Calculated properties

GeSi8C in R3m, #160 by PET-OMat-S (machine-learned potential) (remark: without LO-TO splitting) -> ω_max(Γ) 728 cm^-1
Cu3Au-type InNi3, -1% [110] uniaxial strain by r2SCAN meta-GGA (remark: without LO-TO splitting) -> ω_max(Γ) 262 cm^-1
Hg2Mg2S3Se in Pmm2, on the lattice of Cd2Mg2S3Se by r2SCAN meta-GGA (remark: without LO-TO splitting) -> ω_max(Γ) 367 cm^-1
Mg2Au2Sr3P4 in P-3m1, #164, with the lattice vectors of Sr3Ag2Mg2P4 by r2SCAN meta-GGA (remark: without LO-TO splitting) -> ω_max(Γ) 345 cm^-1
BeHgS2 in Cm, #8 by PET-OMat-S (machine-learned potential) (remark: without LO-TO splitting) -> ω_max(Γ) 535 cm^-1
Ag3Pt in Pm-3m, #221 by EAM (force field) (remark: without LO-TO splitting) -> ω_max(Γ) 193 cm^-1
Be2Li3NaS4 in Cm, #8, at 4 GPa by r2SCAN meta-GGA (remark: without LO-TO splitting) -> ω_max(Γ) 633 cm^-1
Sn5SSe3Te in R3m, #160, +1.5% [0001] uniaxial strain by SevenNet-l3i5 (machine-learned potential) (remark: without LO-TO splitting) -> ω_max(Γ) 201 cm^-1